First-principles data

Task: estimate the r²SCAN result for Au substituting for Pd in SrPd2Ge2 in I4/mmm (1 in 10).
Answer: lattice parameter a 4.422 angstrom, length of lattice vector c 10.26 angstrom, average nearest-neighbor distance at the 4-coordinate dopant site 2.591 angstrom and relative change in volume per atom 0.764 %

Task: estimate the GGA-PBE result for PdNiBiSb (palladium nickel bismuth antimonide) in P3m1.
Answer: lattice parameter a 4.133 angstrom, length of lattice vector c 5.537 angstrom, ρ_calc 10.05 g cm⁻³, mean NN distance 2.685 angstrom and shortest nearest-neighbor distance 2.670 angstrom

Q: What does GGA-PBEsol give for Pb2Sn4Se3Te3 in P2/m?
A: The lattice parameter a is 7.539 angstrom, the lattice parameter b is 4.365 angstrom and the length of lattice vector c is 10.71 angstrom.

Q: What does GGA-PBEsol give for ScInGa2O6 (scandium indium gallium oxide) in R3?
A: The lattice parameter a is 5.186 angstrom and the length of lattice vector c is 14.01 angstrom.